Relaxed structures from a DFT study of Ti on Ge's site at the 90° Shockley partial in Ge (Fd-3m)

They can include metastable forms and reference structures, such as a clean host or a free molecule. Learned potentials proposed many of the starting structures, and made any amorphous part.

The defect in the dipole's cell (Ge575Ti, charge -2, net moment 2 μB), relaxed in r2SCAN:
576
Lattice="19.6666 -19.7399 -0.006 21.9507 19.7399 -0.0039 0 0 16.0607" pbc="T T T"
Ge 17.168 -13.575 0.031
Ge 24.104 -13.56 0.034
Ge 19.483 -12.747 0.027
Ge 26.372 -12.692 0.029
Ge 12.453 -10.286 0.026
Ge 14.793 -9.451 -0.004
Ge 7.802 -6.941 0.042
Ge 10.134 -6.034 0.041
Ge 36.884 2.857 0.05
Ge 32.069 3.514 0.045
Ge 32.065 6.042 0.046
Ge 34.398 6.948 0.034
Ge 27.418 9.457 -0.004
Ge 29.757 10.295 0.024
Ge 15.829 12.699 0.02
Ge 22.711 12.745 0.023
Ge 18.095 13.57 0.021
Ge 25.022 13.568 0.033
Ge 21.928 -16.857 0.077
Ge 17.25 -16.041 0.058
Ge 10.124 -3.512 0.055
Ge 5.275 -2.866 0.088
Ge 33.152 -2.908 0.069
Ge 39.522 -0.418 0.105
Ge 37.1 0.373 0.079
Ge 9.035 3.018 0.106
Ge 4.532 3.727 0.084
Ge 17.99 16.023 0.057
Ge 24.919 16.03 0.065
Ge 20.259 16.869 0.062
Ge 4.921 -0.406 0.221
Ge 2.566 0.421 0.154
Ge 9.497 0.636 0.497
Ge 32.434 -0.569 0.693
Ge 11.853 0.65 1.539
Ge 30.181 -0.706 1.677
Ge 16.462 -0.413 1.802
Ge 25.722 0.428 1.85
Ge 29.778 -10.23 1.948
Ge 32.091 -7.093 1.948
Ge 27.509 -6.216 1.94
Ge 27.551 -3.788 1.915
Ge 20.779 -3.703 1.924
Ge 13.735 -3.628 1.911
Ge 29.848 -3.097 1.904
Ge 16.139 -2.863 1.91
Ge 23.111 -2.862 1.919
Ge 23.38 -0.406 1.884
Ge 18.823 0.409 1.862
Ge 19.108 2.861 1.91
Ge 26.067 2.876 1.932
Ge 12.307 3.034 1.875
Ge 14.62 3.748 1.896
Ge 21.44 3.703 1.923
Ge 28.464 3.654 1.94
Ge 14.681 6.187 1.931
Ge 10.123 7.096 1.947
Ge 13.663 -13.592 2.047
Ge 20.652 -13.571 2.039
Ge 15.988 -12.75 2.036
Ge 22.946 -12.742 2.035
Ge 15.97 -10.276 2.006
Ge 22.909 -10.289 1.998
Ge 18.299 -9.457 1.997
Ge 25.199 -9.451 1.99
Ge 11.289 -9.419 2.035
Ge 18.336 -6.991 1.962
Ge 25.214 -7.011 1.959
Ge 11.306 -6.908 2.038
Ge 20.666 -6.165 1.957
Ge 34.351 -6.22 2.018
Ge 13.667 -6.113 1.964
Ge 34.287 -3.777 2.047
Ge 28.541 6.134 1.981
Ge 21.55 6.165 1.953
Ge 7.851 6.251 2.047
Ge 30.901 6.928 2.039
Ge 16.982 6.992 1.951
Ge 23.88 6.994 1.963
Ge 17.001 9.438 1.981
Ge 30.919 9.437 2.037
Ge 23.913 9.46 1.994
Ge 12.436 10.232 1.954
Ge 19.292 10.283 1.991
Ge 26.241 10.281 2.006
Ge 19.249 12.739 2.022
Ge 26.215 12.754 2.034
Ge 21.541 13.572 2.032
Ge 18.455 -16.855 2.07
Ge 20.751 -16.028 2.073
Ge 6.589 -6.141 2.053
Ge 6.512 -3.667 2.082
Ge 36.518 -2.879 2.076
Ge 8.83 -2.763 2.097
Ge 1.425 -0.419 2.139
Ge 40.673 0.417 2.109
Ge 33.364 2.778 2.105
Ge 5.683 2.896 2.1
Ge 35.686 3.671 2.067
Ge 7.909 3.82 2.101
Ge 21.43 16.031 2.064
Ge 23.722 16.859 2.075
Ge 36.113 -0.43 2.202
Ge 6.043 0.443 2.243
Ge 8.42 -0.32 2.438
Ge 33.734 0.335 2.506
Ge 12.943 -0.306 3.617
Ge 29.22 0.317 3.715
Ge 26.844 -0.422 3.828
Ge 15.343 0.42 3.791
Ge 28.63 -7.034 3.949
Ge 30.947 -6.331 3.947
Ge 30.941 -3.931 3.922
Ge 17.286 -3.698 3.926
Ge 24.214 -3.694 3.934
Ge 19.647 -2.875 3.93
Ge 26.528 -2.875 3.916
Ge 12.569 -2.757 3.91
Ge 19.93 -0.42 3.885
Ge 22.276 0.426 3.897
Ge 29.637 2.772 3.931
Ge 15.675 2.868 3.897
Ge 22.567 2.881 3.935
Ge 17.995 3.688 3.921
Ge 24.924 3.71 3.942
Ge 11.257 3.921 3.906
Ge 11.264 6.323 3.943
Ge 13.579 7.028 3.944
Ge 17.18 -13.561 4.048
Ge 24.102 -13.562 4.047
Ge 19.493 -12.74 4.043
Ge 26.371 -12.696 4.044
Ge 12.455 -10.282 4.041
Ge 19.461 -10.278 4.009
Ge 26.339 -10.263 4.002
Ge 21.772 -9.451 4.002
Ge 28.63 -9.452 3.96
Ge 14.795 -9.449 4.011
Ge 14.827 -6.965 3.976
Ge 21.804 -6.99 3.971
Ge 17.181 -6.165 3.966
Ge 24.114 -6.153 3.963
Ge 18.099 6.146 3.951
Ge 25.031 6.176 3.974
Ge 20.408 6.988 3.964
Ge 27.382 6.983 3.989
Ge 13.582 9.446 3.961
Ge 20.439 9.449 3.992
Ge 27.415 9.465 4.016
Ge 15.869 10.267 3.988
Ge 22.749 10.281 4.004
Ge 29.754 10.3 4.042
Ge 15.833 12.705 4.021
Ge 22.714 12.744 4.032
Ge 18.103 13.567 4.036
Ge 25.024 13.569 4.044
Ge 21.927 -16.856 4.085
Ge 17.28 -16.023 4.079
Ge 7.801 -6.936 4.059
Ge 10.134 -6.032 4.056
Ge 10.124 -3.511 4.071
Ge 33.161 -3.009 4.087
Ge 5.278 -2.864 4.096
Ge 39.605 -0.414 4.148
Ge 2.568 0.422 4.145
Ge 36.922 2.88 4.085
Ge 9.033 3.019 4.121
Ge 32.083 3.53 4.079
Ge 4.532 3.726 4.096
Ge 32.07 6.053 4.058
Ge 34.406 6.952 4.05
Ge 18.003 16.021 4.075
Ge 24.923 16.031 4.074
Ge 20.272 16.865 4.082
Ge 4.923 -0.404 4.22
Ge 37.245 0.417 4.185
Ge 9.492 0.637 4.513
Ge 32.706 -0.64 4.575
Ge 30.353 -0.654 5.608
Ge 11.848 0.65 5.554
Ge 16.463 -0.412 5.824
Ge 20.779 -3.701 5.943
Ge 27.593 -3.749 5.927
Ge 13.735 -3.627 5.927
Ge 29.906 -3.043 5.912
Ge 16.139 -2.862 5.929
Ge 23.111 -2.859 5.94
Ge 23.406 -0.406 5.897
Ge 18.824 0.411 5.892
Ge 25.761 0.421 5.861
Ge 19.105 2.864 5.931
Ge 26.08 2.873 5.942
Ge 12.305 3.034 5.891
Ge 28.483 3.642 5.948
Ge 14.618 3.748 5.912
Ge 21.437 3.705 5.946
Ge 14.68 6.187 5.949
Ge 15.973 -10.271 6.023
Ge 22.919 -10.277 6.014
Ge 29.777 -10.234 5.965
Ge 18.302 -9.454 6.013
Ge 25.211 -9.436 6.006
Ge 32.09 -7.099 5.961
Ge 18.337 -6.988 5.979
Ge 25.232 -6.991 5.974
Ge 34.363 -6.254 6.035
Ge 20.668 -6.163 5.975
Ge 27.533 -6.188 5.954
Ge 13.667 -6.111 5.981
Ge 28.546 6.127 5.989
Ge 21.547 6.167 5.972
Ge 16.983 6.987 5.96
Ge 23.876 6.997 5.985
Ge 10.122 7.091 5.963
Ge 17.007 9.429 5.984
Ge 23.909 9.463 6.012
Ge 12.435 10.228 5.968
Ge 19.297 10.277 6.003
Ge 26.237 10.285 6.026
Ge 19.261 12.732 6.031
Ge 21.552 13.566 6.044
Ge 18.481 -16.845 6.09
Ge 20.77 -16.016 6.09
Ge 13.67 -13.583 6.066
Ge 20.664 -13.56 6.055
Ge 15.996 -12.744 6.053
Ge 22.957 -12.732 6.05
Ge 11.291 -9.416 6.05
Ge 11.306 -6.906 6.053
Ge 6.584 -6.134 6.067
Ge 34.303 -3.821 6.069
Ge 6.508 -3.661 6.096
Ge 36.526 -2.89 6.088
Ge 8.827 -2.76 6.112
Ge 40.765 0.433 6.125
Ge 33.385 2.78 6.119
Ge 5.678 2.894 6.116
Ge 35.704 3.681 6.089
Ge 7.905 3.817 6.117
Ge 7.849 6.248 6.063
Ge 30.905 6.93 6.054
Ge 30.92 9.439 6.05
Ge 26.212 12.759 6.052
Ge 21.45 16.023 6.076
Ge 23.737 16.858 6.089
Ge 1.482 -0.417 6.154
Ge 36.172 -0.433 6.235
Ge 6.028 0.44 6.257
Ge 8.41 -0.318 6.452
Ge 33.795 0.337 6.468
Ge 12.937 -0.305 7.632
Ge 29.323 0.322 7.708
Ge 26.918 -0.413 7.833
Ge 15.334 0.422 7.806
Ge 30.962 -3.924 7.935
Ge 17.29 -3.695 7.943
Ge 24.234 -3.684 7.947
Ge 19.653 -2.872 7.949
Ge 26.553 -2.858 7.93
Ge 12.566 -2.756 7.925
Ge 19.956 -0.418 7.905
Ge 22.317 0.423 7.922
Ge 29.662 2.781 7.947
Ge 15.672 2.868 7.913
Ge 17.99 3.695 7.939
Ge 11.255 3.92 7.922
Ge 19.469 -10.271 8.025
Ge 26.342 -10.259 8.017
Ge 14.799 -9.444 8.027
Ge 21.78 -9.444 8.018
Ge 28.633 -9.447 7.975
Ge 14.83 -6.961 7.992
Ge 21.814 -6.983 7.986
Ge 28.637 -7.028 7.964
Ge 30.952 -6.325 7.959
Ge 17.185 -6.162 7.983
Ge 24.125 -6.144 7.978
Ge 22.579 2.88 7.95
Ge 24.939 3.702 7.959
Ge 18.094 6.154 7.97
Ge 25.035 6.17 7.988
Ge 11.262 6.322 7.96
Ge 13.576 7.031 7.961
Ge 20.406 6.991 7.981
Ge 27.387 6.972 8.003
Ge 20.438 9.45 8.01
Ge 13.579 9.451 7.98
Ge 27.416 9.459 8.029
Ge 15.879 10.238 7.997
Ge 22.747 10.283 8.023
Ge 15.858 12.664 8.023
Ge 18.117 13.554 8.044
Ge 21.929 -16.855 8.108
Ge 17.298 -16.013 8.095
Ge 17.192 -13.552 8.064
Ge 24.104 -13.56 8.065
Ge 19.503 -12.732 8.058
Ge 26.373 -12.693 8.06
Ge 12.459 -10.276 8.057
Ge 7.798 -6.93 8.07
Ge 10.133 -6.03 8.07
Ge 10.121 -3.509 8.085
Ge 33.195 -3.042 8.097
Ge 5.277 -2.864 8.118
Ge 39.688 -0.413 8.137
Ge 36.947 2.886 8.102
Ge 9.031 3.018 8.137
Ge 32.102 3.538 8.093
Ge 4.533 3.727 8.116
Ge 32.081 6.062 8.07
Ge 34.415 6.96 8.068
Ge 29.75 10.309 8.05
Ge 22.713 12.745 8.053
Ge 25.023 13.571 8.064
Ge 18.026 16.006 8.078
Ge 24.922 16.032 8.096
Ge 20.291 16.859 8.087
Ge 4.924 -0.405 8.25
Ge 2.571 0.422 8.183
Ge 37.369 0.433 8.159
Ge 32.749 -0.664 8.509
Ge 9.488 0.636 8.526
Ge 30.443 -0.627 9.644
Ge 11.845 0.648 9.572
Ge 16.459 -0.411 9.833
Ge 27.614 -3.732 9.942
Ge 13.733 -3.626 9.941
Ge 29.928 -3.01 9.917
Ge 16.137 -2.861 9.942
Ge 23.471 -0.404 9.921
Ge 18.819 0.413 9.895
Ge 25.861 0.41 9.903
Ge 19.106 2.866 9.943
Ge 12.304 3.032 9.906
Ge 14.616 3.747 9.927
Ge 15.979 -10.265 10.038
Ge 22.923 -10.274 10.03
Ge 29.778 -10.229 9.981
Ge 18.308 -9.448 10.029
Ge 25.215 -9.43 10.021
Ge 32.089 -7.079 9.983
Ge 18.345 -6.983 9.995
Ge 25.243 -6.983 9.989
Ge 34.388 -6.306 10.029
Ge 20.678 -6.157 9.991
Ge 27.544 -6.174 9.969
Ge 13.667 -6.109 9.995
Ge 34.357 -3.897 10.041
Ge 20.796 -3.695 9.958
Ge 23.135 -2.853 9.958
Ge 26.101 2.869 9.959
Ge 28.5 3.63 9.974
Ge 21.44 3.707 9.957
Ge 28.554 6.12 10.005
Ge 14.679 6.187 9.963
Ge 21.548 6.169 9.986
Ge 16.98 6.993 9.983
Ge 23.878 6.995 9.998
Ge 10.122 7.096 9.979
Ge 17.002 9.437 10.015
Ge 23.911 9.461 10.027
Ge 12.431 10.242 9.988
Ge 19.295 10.276 10.021
Ge 26.239 10.282 10.04
Ge 18.471 -16.85 10.116
Ge 20.763 -16.019 10.111
Ge 13.684 -13.576 10.082
Ge 20.662 -13.562 10.073
Ge 16.005 -12.737 10.068
Ge 22.956 -12.73 10.068
Ge 11.291 -9.411 10.063
Ge 11.305 -6.903 10.067
Ge 6.586 -6.139 10.086
Ge 6.509 -3.665 10.116
Ge 36.556 -2.907 10.082
Ge 8.827 -2.761 10.13
Ge 33.41 2.792 10.124
Ge 5.681 2.896 10.133
Ge 35.721 3.689 10.107
Ge 7.907 3.82 10.134
Ge 7.85 6.252 10.079
Ge 30.901 6.954 10.053
Ge 30.917 9.454 10.054
Ge 19.257 12.729 10.053
Ge 26.213 12.756 10.068
Ge 21.546 13.569 10.065
Ge 21.441 16.026 10.1
Ge 23.73 16.859 10.111
Ge 1.461 -0.416 10.19
Ge 36.329 -0.435 10.173
Ge 40.732 0.424 10.176
Ge 6.033 0.442 10.28
Ge 34.013 0.365 10.255
Ge 8.413 -0.319 10.471
Ge 12.94 -0.306 11.646
Ge 15.338 0.421 11.819
Ge 12.567 -2.757 11.941
Ge 19.946 -0.417 11.903
Ge 27.047 -0.419 11.888
Ge 29.536 0.277 11.87
Ge 22.301 0.425 11.908
Ge 15.674 2.868 11.927
Ge 11.256 3.921 11.937
Ge 19.467 -10.275 12.041
Ge 26.347 -10.249 12.033
Ge 14.8 -9.441 12.041
Ge 21.78 -9.444 12.033
Ge 28.638 -9.432 11.991
Ge 14.831 -6.959 12.006
Ge 21.82 -6.982 12.001
Ge 28.648 -7.007 11.981
Ge 30.957 -6.271 11.982
Ge 17.185 -6.161 11.996
Ge 24.134 -6.14 11.995
Ge 30.955 -3.851 11.971
Ge 17.29 -3.695 11.954
Ge 24.255 -3.68 11.965
Ge 33.242 -3.094 12.024
Ge 19.651 -2.871 11.957
Ge 26.583 -2.85 11.956
Ge 29.695 2.768 11.967
Ge 22.579 2.88 11.959
Ge 17.992 3.694 11.953
Ge 24.941 3.702 11.967
Ge 18.096 6.153 11.986
Ge 25.038 6.17 12
Ge 11.262 6.323 11.974
Ge 13.577 7.03 11.975
Ge 20.406 6.992 11.997
Ge 27.391 6.97 12.016
Ge 13.579 9.449 11.992
Ge 20.437 9.452 12.028
Ge 27.418 9.456 12.043
Ge 15.87 10.26 12.03
Ge 22.747 10.282 12.038
Ge 21.93 -16.854 12.126
Ge 17.269 -16.03 12.117
Ge 17.181 -13.565 12.083
Ge 24.106 -13.556 12.081
Ge 19.493 -12.739 12.076
Ge 26.375 -12.686 12.076
Ge 12.461 -10.27 12.068
Ge 7.8 -6.939 12.089
Ge 10.133 -6.033 12.087
Ge 10.122 -3.511 12.102
Ge 5.275 -2.865 12.135
Ge 36.913 2.856 12.137
Ge 32.092 3.595 12.084
Ge 4.534 3.729 12.132
Ge 32.079 6.095 12.052
Ge 34.414 6.971 12.076
Ge 29.755 10.297 12.071
Ge 15.836 12.693 12.074
Ge 22.711 12.744 12.07
Ge 18.107 13.551 12.064
Ge 25.022 13.569 12.079
Ge 18.007 15.997 12.104
Ge 24.919 16.031 12.114
Ge 20.271 16.861 12.113
Ge 39.608 -0.417 12.189
Ge 2.567 0.422 12.206
Ge 9.033 3.018 12.153
Ge 33.27 -0.7 12.287
Ge 4.922 -0.405 12.268
Ge 37.248 0.383 12.267
Ge 9.491 0.636 12.543
Ge 11.849 0.65 13.585
Ge 16.463 -0.413 13.846
Ge 30.671 -0.531 13.947
Ge 23.423 -0.407 13.904
Ge 18.824 0.411 13.906
Ge 25.79 0.41 13.858
Ge 12.306 3.034 13.921
Ge 14.618 3.748 13.942
Ge 22.925 -10.271 14.045
Ge 29.774 -10.233 13.994
Ge 18.298 -9.457 14.042
Ge 25.219 -9.421 14.037
Ge 32.078 -7.092 13.991
Ge 18.338 -6.99 14.007
Ge 25.254 -6.971 14.007
Ge 20.669 -6.163 14.001
Ge 13.667 -6.112 14.01
Ge 27.559 -6.149 13.989
Ge 20.785 -3.701 13.966
Ge 27.661 -3.7 13.969
Ge 13.735 -3.628 13.956
Ge 16.139 -2.862 13.956
Ge 23.12 -2.859 13.961
Ge 29.975 -2.918 13.987
Ge 19.108 2.864 13.956
Ge 26.095 2.863 13.966
Ge 28.5 3.624 13.98
Ge 21.441 3.705 13.968
Ge 28.555 6.113 14.017
Ge 14.68 6.187 13.978
Ge 21.55 6.167 14
Ge 16.981 6.993 13.999
Ge 23.88 6.995 14.01
Ge 10.121 7.093 13.992
Ge 17.001 9.438 14.032
Ge 23.911 9.461 14.041
Ge 12.428 10.234 13.996
Ge 19.292 10.281 14.04
Ge 18.467 -16.854 14.127
Ge 20.76 -16.02 14.125
Ge 13.654 -13.598 14.092
Ge 20.661 -13.562 14.088
Ge 15.981 -12.753 14.081
Ge 22.956 -12.729 14.082
Ge 15.968 -10.278 14.052
Ge 11.291 -9.419 14.08
Ge 11.306 -6.908 14.083
Ge 34.342 -6.243 14.08
Ge 6.587 -6.14 14.101
Ge 34.292 -3.808 14.113
Ge 6.509 -3.666 14.131
Ge 36.524 -2.894 14.098
Ge 8.827 -2.762 14.145
Ge 35.863 -0.509 14.131
Ge 33.296 2.745 14.074
Ge 5.681 2.894 14.148
Ge 35.629 3.662 14.111
Ge 7.907 3.818 14.149
Ge 7.849 6.249 14.093
Ge 30.912 6.92 14.078
Ge 30.922 9.43 14.078
Ge 26.24 10.281 14.053
Ge 19.251 12.736 14.074
Ge 26.213 12.755 14.082
Ge 21.543 13.569 14.081
Ge 21.433 16.026 14.116
Ge 23.724 16.857 14.127
Ge 1.448 -0.42 14.208
Ge 40.713 0.419 14.192
Ge 6.034 0.441 14.296
Ge 8.415 -0.319 14.487
Ti 33.252 0.221 14.517
Ge 12.942 -0.306 15.66
Ge 29.175 0.31 15.776
Ge 15.34 0.421 15.833
Ge 19.944 -0.421 15.918
Ge 26.816 -0.416 15.893
Ge 22.297 0.423 15.921
Ge 15.675 2.867 15.942
Ge 26.342 -10.258 16.047
Ge 21.77 -9.453 16.047
Ge 28.633 -9.444 16.004
Ge 14.827 -6.966 16.021
Ge 21.805 -6.992 16.013
Ge 28.638 -7.024 15.996
Ge 30.953 -6.317 15.997
Ge 17.182 -6.165 16.011
Ge 24.115 -6.152 16.007
Ge 30.966 -3.915 15.979
Ge 17.288 -3.698 15.969
Ge 24.222 -3.695 15.973
Ge 19.651 -2.875 15.971
Ge 26.536 -2.868 15.96
Ge 12.568 -2.757 15.955
Ge 29.622 2.758 16.01
Ge 22.576 2.879 15.972
Ge 17.993 3.692 15.967
Ge 24.936 3.701 15.975
Ge 11.258 3.922 15.952
Ge 18.097 6.151 16
Ge 25.038 6.169 16.013
Ge 11.263 6.324 15.988
Ge 13.578 7.032 15.988
Ge 20.407 6.991 16.011
Ge 27.391 6.972 16.026
Ge 13.577 9.451 16.005
Ge 20.437 9.451 16.042
Ge 15.867 10.264 16.042
Ge 19.458 -10.283 16.054
Ge 22.748 10.282 16.052
